When Sn2Ge5C [P3m1] is calculated with LDA, the volume is 22.7 Å³ per atom.
When Hf2TiVN4 [Cmmm] is calculated with LDA, the density of states within about 0.2 eV of the Fermi level is 0.461 states/eV per atom, the spin polarisation near the Fermi level is -3.26 % and the largest spin moment on one atom is 0.797 μB.